Computed values

| crystal | system | functional | remark | log10 of the desorption rate constant in s⁻¹ (200 °C) | log10 of the desorption rate constant in s⁻¹ (300 °C) | log10 of the desorption rate constant in s⁻¹ (400 °C) |
|---|---|---|---|---|---|---|
| adsorbed SiHCl3 on Co/Si-terminated CoSi2(110) | - | detailed balance with unit sticking on r2SCAN+rVV10//rev-vdW-DF2 | the same calculation in rev-vdW-DF2 missed its lab check on binding energies; some starts fell apart, so it may be short-lived | 11.6 | 12.3 | 12.7 |
| NH3 adsorbed on Mo(321) | - | detailed balance with unit sticking on optB88-vdW//rev-vdW-DF2 | the same calculation in rev-vdW-DF2 missed its lab check on binding energies | 3.4 | 5.4 | 6.7 |
| C2H2 on Si-terminated hexagonal MoSi2(10-11) | - | detailed balance with unit sticking on rev-vdW-DF2 | this method missed its lab check on binding energies | -11.0 | -6.0 | -2.6 |
| CH2CHCCH/Ru(10-15) | - | detailed balance with unit sticking on r2SCAN+rVV10//rev-vdW-DF2 | the same calculation in rev-vdW-DF2 missed its lab check on binding energies | -29.9 | -21.4 | -15.4 |
| C2H6/Ir(211) | - | detailed balance with unit sticking on r2SCAN+rVV10//rev-vdW-DF2 | the same calculation in rev-vdW-DF2 missed its lab check on binding energies | 8.7 | 9.7 | 10.4 |
| CH2CHI/Rh(111) | - | detailed balance with unit sticking on rev-vdW-DF2 | this method missed its lab check on binding energies; some starts fell apart, so it may be short-lived | -5.0 | -1.1 | 1.5 |
| CH3NHCHCH2/Co(0001) | - | detailed balance with unit sticking on rev-vdW-DF2 | this method missed its lab check on binding energies | 2.6 | 5.3 | 7.3 |
| atomic Cl adsorbed on Al/Co-terminated CoAl(110) | - | detailed balance with unit sticking on RPBE//rev-vdW-DF2 | the same calculation in rev-vdW-DF2 missed its lab check on binding energies | -19.6 | -13.7 | -9.5 |
| Hdmap adsorbed on Ni-terminated δ-Ni2Si(100) (axes b < a < c) | Hdmap: 1-dimethylamino-2-propanol | detailed balance with unit sticking on rev-vdW-DF2 | this method missed its lab check on binding energies | 0.7 | 3.8 | 6.0 |